DFT results

crystal  system  functional  remark  onset of the O K-edge absorption (where the cross-section reaches 0.25 Mb) [eV]  centroid of the O K-edge absorption (over 528 to 548 eV) [eV]  peak energy of the O K-edge absorption (1st of 4 peaks) [eV]  peak energy of the O K-edge absorption (2nd of 4 peaks) [eV]  peak energy of the O K-edge absorption (3rd of 4 peaks) [eV]  peak energy of the O K-edge absorption (4th of 4 peaks) [eV]
InGaZnO₄ (amorphous)  O atom (neighbours Ga at 1.91 Å (which has 5 O), Zn at 1.99 Å (4 O), In at 2.01 Å (5 O)), pristine structure from quench run 2, 1 eV line broadening, absolute energy scale set by the measured peak of ZnO  LAK with a full core hole on r2SCAN geometries  such values missed their lab check; a learned potential made the glass  531.17  538.36  534.6  535.8  540.8  543.1